HfTa₂Si₂ (P4/mbm, no. 127) by DFT (r2SCAN) => average net Bader charge per Hf atom 1.24 e, average net Bader charge per Ta atom 0.68 e, average net Bader charge per Si atom -1.31 e
La₄Si₃ (I-43d, no. 220) by DFT (r2SCAN) => average net Bader charge per La atom 1.40 e, average net Bader charge per Si atom -1.86 e
Ba₃Au₃In (C2/m, no. 12) by DFT (r2SCAN) => average net Bader charge per Ba atom 1.22 e, average net Bader charge per Au atom -1.20 e, average net Bader charge per In atom -0.05 e
AgAl5Te8 (C2) by r2SCAN+rVV10 => average net Bader charge per Ag atom 0.11 e, average net Bader charge per Al atom 1.97 e, average net Bader charge per Te atom -1.24 e
C15H16O3S (Pc) by r2SCAN+rVV10 => average net Bader charge per C atom 0.08 e, average net Bader charge per H atom 0.07 e, average net Bader charge per O atom -1.22 e, average net Bader charge per S atom 1.30 e
CsRb₂AuO₂ (Pnma, no. 62) by r2SCAN+rVV10 => average net Bader charge per Cs atom 0.79 e, average net Bader charge per Rb atom 0.79 e, average net Bader charge per Au atom 0.06 e, average net Bader charge per O atom -1.22 e
Ag₄ZnIn (P4/mmm, no. 123) by DFT (r2SCAN) => average net Bader charge per Ag atom -0.16 e, average net Bader charge per Zn atom 0.34 e, average net Bader charge per In atom 0.31 e
C₁₁H₁₃N₃O₉Zn (P-1, no. 2) by r2SCAN+rVV10 => average net Bader charge per N atom -1.00 e, average net Bader charge per H atom 0.44 e, average net Bader charge per Zn atom 1.36 e, average net Bader charge per C atom 0.66 e, average net Bader charge per O atom -1.26 e
TaIrB₃ (Cmcm, no. 63) by DFT (r2SCAN) => average net Bader charge per Ta atom 1.62 e, average net Bader charge per Ir atom -0.29 e, average net Bader charge per B atom -0.44 e
In₅Ga₄Sn₂ (C2/m, no. 12) by DFT (r2SCAN) => average net Bader charge per In atom 0.11 e, average net Bader charge per Ga atom -0.12 e, average net Bader charge per Sn atom -0.02 e
V₄Al₄₁ (F-43m, no. 216) by DFT (r2SCAN) => average net Bader charge per V atom -0.44 e, average net Bader charge per Al atom 0.04 e
Sc3CoRu2Ga3 (P-62m) by DFT (r2SCAN) => average net Bader charge per Sc atom 1.52 e, average net Bader charge per Co atom -0.85 e, average net Bader charge per Ru atom -1.55 e, average net Bader charge per Ga atom -0.21 e